Within DFT-r2SCAN, KNaTl₂I₄ (P2/m, No. 10) (remark: doubtful) is found to have an average electron effective mass of 0.40 m_0.
GaAlB₂P₄ (Amm2, No. 38) was studied in TASK (remark: doubtful), where its average electron effective mass equals 0.33 m_0.
Within rMS-RPBEl, ZnSnPAs (I2₁2₁2₁, No. 24) is found to have an average electron effective mass of 0.04 m_0.
Within rev-vdW-DF2, K₂SnCl₂I₄ (C2/m, No. 12) is found to have an average electron effective mass of 0.36 m_0.
disodium peroxide (Immm, No. 71) was studied in DFT-PBEsol, where its average electron effective mass equals 0.75 m_0.
Within AM05, diyttrium triselenide (R3̄c, No. 167) is found to have an average electron effective mass of 0.83 m_0.
Within DFT-r2SCAN, YAgTe2 (P212121) is found to have an average electron effective mass of 0.71 m_0.
Within DFT-r2SCAN, Cu₃Al₃SiSe₈ (P4̄, No. 81) is found to have an average electron effective mass of 0.21 m_0.
Na2ZnSiSe2S2 (C2) was studied in DFT-r2SCAN, where its average electron effective mass equals 0.27 m_0.
LiYSTe (P3m1, No. 156) was studied in LDA+SOC, where its average electron effective mass equals 0.80 m_0.
Within DFT-r2SCAN, Sc5InYN7 (R3m) is found to have an average electron effective mass of 0.36 m_0.
In₂Al₃AsP₄ (R3m, No. 160) was studied in MGGAC, where its average electron effective mass equals 0.36 m_0.
Sr₂HfSe₄ (Pbam, No. 55) was studied in r²SCAN+D3(BJ), where its average electron effective mass equals 0.54 m_0.
NaCdI₃ (C2/m, No. 12) was studied in HSE06+D3(BJ) (remark: doubtful), where its average electron effective mass equals 0.80 m_0.
Ga₂Br₄ICl (Cm, No. 8) was studied in r²SCAN+D3(BJ), where its average electron effective mass equals 0.96 m_0.
K4PdPtS4 (Cm) was studied in DFT-PBEsol (remark: doubtful), where its average electron effective mass equals 0.85 m_0.
Mg2Pb3S4Se (R3m) was studied in DFT (LDA), where its average electron effective mass equals 0.54 m_0.
Within DFT-r2SCAN, Na2In3Br2Cl3 (Cm) (remark: doubtful) is found to have an average electron effective mass of 0.46 m_0.
Within DFT-r2SCAN, InAl₃AsPSb₂ (Cm, No. 8) is found to have an average electron effective mass of 0.25 m_0.
Within DFT-PBEsol, AlSnO₃ (P3̄1m, No. 162) is found to have an average electron effective mass of 0.31 m_0.
Sb₂BiPTe₂Se₄ (Cm, No. 8) was studied in r²SCAN+rVV10, where its average electron effective mass equals 0.26 m_0.
InAlS₃ (R3c, No. 161) was studied in DFT-PBEsol, where its average electron effective mass equals 0.14 m_0.
ordered GaP₀.₄Sb₀.₆ (I4̄m2, No. 119) was studied in HSEsol, where its average electron effective mass equals 0.09 m_0.
Mg2HfTiN4 (P2/m) was studied in DFT-PBEsol (remark: doubtful), where its average electron effective mass equals 0.38 m_0.
Within DFT-r2SCAN, Hg₅Zn₂S₇ (I4̄m2, No. 119) is found to have an average electron effective mass of 0.05 m_0.
Within DFT-PBEsol, KNa₂Sc₃Se₆ (Cm, No. 8) (remark: doubtful) is found to have an average electron effective mass of 0.76 m_0.
GaInS2 (R3m) was studied in LMBJ (remark: doubtful: the gap is so narrow that the bands may be inverted), where its average electron effective mass equals 0.21 m_0.
Na₂YBiO₄ (P2/m, No. 10) was studied in DFT-HSE06, where its average electron effective mass equals 0.47 m_0.
Within r²SCAN+D3(BJ), K₂ZnGeO₄ (I4̄, No. 82) is found to have an average electron effective mass of 0.40 m_0.
Within HISS, Zn3TeN4 (I-42m) is found to have an average electron effective mass of 0.21 m_0.
Within DFT-PBEsol, Cd₄MgZnSe₅Te (Cm, No. 8) is found to have an average electron effective mass of 0.08 m_0.
ordered Al₀.₅Ga₁.₅Te₃ (P1, No. 1) was studied in LMBJ (remark: doubtful), where its average electron effective mass equals 0.32 m_0.